r2SCAN+SOC run on Au2Ag3 (I4/mmm), Cd_Ag (next to 8 Ag and 4 Au), substituted fraction x = 1/15 (remark: doubtful: it includes the strain energy of another functional's geometry) finished: ΔE_sub = -0.28 eV
AM05 run on Ca2MgPt4Al3 (P-4m2), Li_Mg, substituted fraction x = 1/4 (remark: doubtful: it includes the strain energy of another functional's geometry) finished: ΔE_sub = 0.25 eV
r2SCAN+D3(BJ) run on stannite-type Cu2HgSnTe4, I_Te, substituted fraction x = 1/16 finished: ΔE_sub = 0.18 eV
LDA run on Na2CdSnCl6 (R3), Se_Cl (site 1 of 2), substituted fraction x = 1/24 (remark: doubtful: it includes the strain energy of another functional's geometry) finished: ΔE_sub = 2.98 eV
optB88-vdW run on cubic perovskite BaNbO3 (Pm-3m), La substituting for Nb, 1 in 7 (remark: doubtful: it includes the strain energy of another functional's geometry) finished: ΔE_sub = -0.44 eV
HSE06 run on IrRh5Al6 (C2/m), Ge_Al (next to 2 Ir and 6 Rh), substituted fraction x = 1/18 finished: ΔE_sub = 2.15 eV
HSE06 run on CoCrFeO4 (Imma), Ni_Fe, substituted fraction x = 1/4 (remark: not the ground state; doubtful: it includes the strain energy of another functional's geometry) finished: ΔE_sub = 3.02 eV
r²SCAN run on WAl4 (Cm), Sb_W (11-fold site), substituted fraction x = 1/6 finished: ΔE_sub = 2.88 eV
SevenNet-0 (machine-learned potential) run on Sc6P2As3Sb (P-1), Te substituting for As (site 1 of 2), 1 in 9 finished: ΔE_sub = 0.24 eV
PBEsol run on β-NaFeO2-type MgSiN2, Sb_Mg, substituted fraction x = 1/8 finished: ΔE_sub = 6.11 eV
PET-MAD-S 1.6 (machine-learned potential) run on LaYBiTe (R3m), P substituting for Te, 1 in 7 finished: ΔE_sub = -0.34 eV
HSE06 run on ScZrN2 (R-3m), As_N, substituted fraction x = 1/14 finished: ΔE_sub = 4.46 eV